First-principles data

elementary step CH3N* + * → CH3* + N* on Mo(321) by harmonic transition-state theory on optB88-vdW//rev-vdW-DF2 (remark: the same calculation in rev-vdW-DF2 missed its lab check on barriers) => log10 of the forward rate constant in s⁻¹ (200 °C) -2.4, log10 of the forward rate constant in s⁻¹ (300 °C) 0.2, log10 of the forward rate constant in s⁻¹ (400 °C) 2.1, log10 of the backward rate constant in s⁻¹ (300 °C, per site at unit coverages) -6.3
breakdown of Ru(CO)4* into Ru(CO)3* and CO* on an Ru(0001) surface carrying a preadsorbed O layer of 7.9 atoms per nm², lateral cell area: 1.02 nm² by harmonic transition-state theory on rev-vdW-DF2 (remark: this method missed its lab check on clean surfaces' barriers) => log10 of the forward rate constant in s⁻¹ (200 °C) 10.8, log10 of the forward rate constant in s⁻¹ (300 °C) 11.2, log10 of the forward rate constant in s⁻¹ (400 °C) 11.4, log10 of the backward rate constant in s⁻¹ (300 °C, per site at unit coverages) 10.0, log10 of the reaction probability per collision from the gas (300 °C, if the layer doesn't block it) 0.0
the reaction Rh(C2H4)2(acac)* → Rh(CH3C(O)CHC(CH2)O)(C2H4)2* + H* on Rh(111), acac: acetylacetonate by harmonic transition-state theory on optB88-vdW//rev-vdW-DF2 (remark: the same calculation in rev-vdW-DF2 missed its lab check on barriers; it probably has a faster way to split) => log10 of the forward rate constant in s⁻¹ (200 °C) 8.4, log10 of the forward rate constant in s⁻¹ (300 °C) 9.2, log10 of the forward rate constant in s⁻¹ (400 °C) 9.8, log10 of the backward rate constant in s⁻¹ (300 °C, per site at unit coverages) 5.4, log10 of the reaction probability per collision from the gas (300 °C) 0.0
elementary step SiSiSi* + * → Si2* + Si* on Ir(211) by harmonic transition-state theory on RPBE//rev-vdW-DF2 (remark: an adsorbate's atoms are at most weakly bonded to each other; the barrier may be too low, as DFT didn't follow the whole path) => log10 of the forward rate constant in s⁻¹ (200 °C) 6.8, log10 of the forward rate constant in s⁻¹ (300 °C) 7.9, log10 of the forward rate constant in s⁻¹ (400 °C) 8.6
*SiClF3 → *SiF3 + *Cl on C54-TiSi2(111) (Si-terminated) by harmonic transition-state theory on optB88-vdW//rev-vdW-DF2 (remark: the same calculation in rev-vdW-DF2 missed its lab check on barriers) => log10 of the forward rate constant in s⁻¹ (200 °C) 4.5, log10 of the forward rate constant in s⁻¹ (300 °C) 5.8, log10 of the forward rate constant in s⁻¹ (400 °C) 6.7, log10 of the backward rate constant in s⁻¹ (300 °C, per site at unit coverages) 2.1, log10 of the reaction probability per collision from the gas (300 °C) -7.2
SiH2Cl* → SiH2* + Cl* step on the Si-terminated IrSi(011) slab (axes b < a < c) by harmonic transition-state theory on RPBE//rev-vdW-DF2 => log10 of the forward rate constant in s⁻¹ (200 °C) 11.0, log10 of the forward rate constant in s⁻¹ (300 °C) 11.4, log10 of the forward rate constant in s⁻¹ (400 °C) 11.6, log10 of the backward rate constant in s⁻¹ (300 °C, per site at unit coverages) 8.2
reaction iPr-amd* + HI* → HiPr-amd* + I* on Cu(111), HiPr-amd: N,N'-diisopropylacetamidine, iPr-amd: N,N'-diisopropylacetamidinate by harmonic transition-state theory on optB88-vdW//rev-vdW-DF2 (remark: the same calculation in rev-vdW-DF2 missed its lab check on barriers; probably too high; no saddle, as the path falls straight to the products) => log10 of the forward rate constant in s⁻¹ (200 °C, per site at unit coverages) 13.0, log10 of the forward rate constant in s⁻¹ (300 °C, per site at unit coverages) 13.1, log10 of the forward rate constant in s⁻¹ (400 °C, per site at unit coverages) 13.1, log10 of the backward rate constant in s⁻¹ (300 °C, per site at unit coverages) -0.3
the reaction AlH3Cl* → AlH3* + Cl* on W(110) by harmonic transition-state theory on RPBE//rev-vdW-DF2 => log10 of the forward rate constant in s⁻¹ (200 °C) 5.8, log10 of the forward rate constant in s⁻¹ (300 °C) 7.1, log10 of the forward rate constant in s⁻¹ (400 °C) 7.9, log10 of the backward rate constant in s⁻¹ (300 °C, per site at unit coverages) 9.2
the reaction AlH2Cl* → AlHCl* + H* on Al/Co-terminated CoAl(110) by harmonic transition-state theory on r2SCAN+rVV10//rev-vdW-DF2 (remark: the same calculation in rev-vdW-DF2 missed its lab check on barriers; the slab's lower magnetic state isn't used) => log10 of the forward rate constant in s⁻¹ (200 °C) 13.0, log10 of the forward rate constant in s⁻¹ (300 °C) 13.1, log10 of the forward rate constant in s⁻¹ (400 °C) 13.1, log10 of the backward rate constant in s⁻¹ (300 °C, per site at unit coverages) 11.7, log10 of the reaction probability per collision from the gas (300 °C) 0.0
the reaction cyclo[C(CH2CH3)(SiI)CHCHCHCH]* → cyclo[C(CH2CH3)(Si)CHCHCHCH]* + I* on Ru/Si-terminated CsCl-type RuSi(110) by harmonic transition-state theory on RPBE//rev-vdW-DF2 (remark: close to its periodic image, so may depend on the cell's size; DFT didn't follow the whole path) => log10 of the forward rate constant in s⁻¹ (200 °C) 7.4, log10 of the forward rate constant in s⁻¹ (300 °C) 8.3, log10 of the forward rate constant in s⁻¹ (400 °C) 8.9, log10 of the backward rate constant in s⁻¹ (300 °C, per site at unit coverages) 8.3
H transfer from adsorbed cyclo[CH2CH2CH2CH2CH2CH] to the Si-terminated tetragonal MoSi2(112) surface to form adsorbed cyclo[CH2CH2CH2CH2CHCH] by harmonic transition-state theory on r2SCAN+rVV10//rev-vdW-DF2 (remark: the same calculation in rev-vdW-DF2 missed its lab check on barriers) => log10 of the forward rate constant in s⁻¹ (200 °C) -5.0, log10 of the forward rate constant in s⁻¹ (300 °C) -1.7, log10 of the forward rate constant in s⁻¹ (400 °C) 0.5, log10 of the backward rate constant in s⁻¹ (300 °C, per site at unit coverages) -0.3
the reaction Ni(iPr-dad)* → Ni* + iPr-dad* on Al/Ni-terminated NiAl(110), iPr-dad: 1,4-diisopropyl-1,4-diazabutadiene by harmonic transition-state theory on rev-vdW-DF2 (remark: this method missed its lab check on barriers; only an estimate, as no saddle converged) => log10 of the forward rate constant in s⁻¹ (200 °C) 6.8, log10 of the forward rate constant in s⁻¹ (300 °C) 7.7, log10 of the forward rate constant in s⁻¹ (400 °C) 8.2, log10 of the backward rate constant in s⁻¹ (300 °C, per site at unit coverages) 10.5
the reaction Al(CH3)2BrCl* → Al(CH3)BrCl* + CH3* on Al/Sc-terminated Al3Sc(111) by harmonic transition-state theory on r2SCAN+rVV10//rev-vdW-DF2 (remark: the same calculation in rev-vdW-DF2 missed its lab check on barriers; only an estimate, as no saddle converged) => log10 of the forward rate constant in s⁻¹ (200 °C) 5.3, log10 of the forward rate constant in s⁻¹ (300 °C) 6.4, log10 of the forward rate constant in s⁻¹ (400 °C) 7.2, log10 of the backward rate constant in s⁻¹ (300 °C, per site at unit coverages) 3.3
the reaction Mo(NH)F2* → MoNF2* + H* on Mo/N-terminated β-Mo2N(001) by harmonic transition-state theory on rev-vdW-DF2 (remark: this method missed its lab check on barriers; the barrier may be too low, as DFT didn't follow the whole path) => log10 of the forward rate constant in s⁻¹ (200 °C) 2.0, log10 of the forward rate constant in s⁻¹ (300 °C) 3.9, log10 of the forward rate constant in s⁻¹ (400 °C) 5.2, log10 of the backward rate constant in s⁻¹ (300 °C, per site at unit coverages) 3.6
loss of one F atom from adsorbed PF2 to the Al/Rh-terminated RhAl(110) surface, leaving PF* and F* by harmonic transition-state theory on RPBE//rev-vdW-DF2 (remark: the saddle has no imaginary mode on a rigid slab) => log10 of the forward rate constant in s⁻¹ (200 °C) 8.9, log10 of the forward rate constant in s⁻¹ (300 °C) 9.7, log10 of the forward rate constant in s⁻¹ (400 °C) 10.2, log10 of the backward rate constant in s⁻¹ (300 °C, per site at unit coverages) 9.7
loss of one H atom from adsorbed CHNH2 to the Ni/Si-terminated NiSi(111) surface, leaving CHNH* and H* by harmonic transition-state theory on optB88-vdW//rev-vdW-DF2 (remark: the same calculation in rev-vdW-DF2 missed its lab check on barriers) => log10 of the forward rate constant in s⁻¹ (200 °C) 4.2, log10 of the forward rate constant in s⁻¹ (300 °C) 5.8, log10 of the forward rate constant in s⁻¹ (400 °C) 6.9, log10 of the backward rate constant in s⁻¹ (300 °C, per site at unit coverages) 1.3
the reaction CNH2* → NH2* + C* on Si-terminated TiSi(210) (axes b < c < a) by harmonic transition-state theory on optB88-vdW//rev-vdW-DF2 (remark: the same calculation in rev-vdW-DF2 missed its lab check on barriers) => log10 of the forward rate constant in s⁻¹ (200 °C) -3.2, log10 of the forward rate constant in s⁻¹ (300 °C) -0.2, log10 of the forward rate constant in s⁻¹ (400 °C) 1.9